Calculated properties

Calculations on MgGeS3 in C222_1 (non-spin-polarized) with r²SCAN+rVV10 yield a formation energy from the elements of -0.89 eV atom⁻¹.
With PBEsol+DMFT at 600 K with a fixed double counting, we obtain for Cr2Co4P3 in P-6 (double counting: fixed, bands: pbesol, kelvin: 600) a magnetic-ion character at the poorer band edge in DMFT, set to 0 if gapless or if a wide band determines the gap of 0.00 %.
Calculations on Ba2FeCrO5 in Pmc21 with r²SCAN+U yield a largest atomic magnetic moment of 3.64 μ_B, a magnetic polarization J of 0.00 T and a magnetic energy difference ΔE = E_other − EFM (lowest-energy other order) of -118 meV per magnetic atom.
Calculations on A15 Cr3Ge with DFT (PBEsol) yield a formation energy from the elements of -0.17 eV atom⁻¹.
Calculations on BaMnTaN3 in P2_1/c with r2SCAN meta-GGA yield a ρ of 7.13 g/cm³, a decomposition energy (negative if stable) of -9 meV per atom and an E_coh per atom of 5.72 eV atom⁻¹.
Calculations on BiAl3Te6 in P-1 with r²SCAN+rVV10 yield an atomic volume of 35.0 A^3/atom.
With r2SCAN meta-GGA, we obtain for the (10-1) facet of Mg3MoN4 in P2/c an ionization energy of 4.52 eV.
Calculations on RbCo5Ti5F36 in P-1 with r²SCAN+U yield a rigidity modulus of 9 GPa and a Young's modulus (Y) of 21 GPa.
Calculations on CoIr in P4/mmm with r2SCAN meta-GGA yield a ρ of 16.51 g/cm³, a decomposition energy (negative if stable) of 67 meV per atom, an E_coh per atom of 5.86 eV atom⁻¹ and a N(EF) of 0.96 per eV per atom.
Calculations on NiAuS2 in R-3m with r2SCAN meta-GGA yield a rigidity modulus of 28 GPa and a Young's modulus (Y) of 77 GPa.
Calculations on CsBePO3F2 in P2_13 with r2SCAN meta-GGA yield a magnetic moment per atom of 0.00 Bohr magnetons per atom.
Calculations on YInHfTe5 in I4mm with r²SCAN+rVV10 yield a formation energy from the elements of -0.69 eV atom⁻¹.
With r²SCAN+rVV10, we obtain for Mn2GeSe5 in P-1 a ρ of 5.41 g/cm³, a decomposition energy (negative if stable) of 69 meV per atom, an E_coh per atom of 3.60 eV atom⁻¹ and a N(EF) of 0.35 per eV per atom.
With r2SCAN meta-GGA, we obtain for Al2SiO5 in Pnnm a compression modulus of 159 GPa. Experimentally, it has a bulk modulus of 161.96 GPa (andalusite, single crystal, 298 K, adiabatic, Hill average from single-crystal elastic constants, Brillouin scattering).
With r2SCAN meta-GGA, we obtain for the (001) facet of PbZr2O2 in I4/mmm an E_vac − EF of 5.14 eV.
With r²SCAN+rVV10, we obtain for Bi2Cu2O5 in Ibam a largest atomic magnetic moment of 0.56 μ_B, a magnetic polarization J of 0.00 T and a magnetic energy difference ΔE = E_other − EFM (lowest-energy other order) of -79.9 meV per magnetic atom.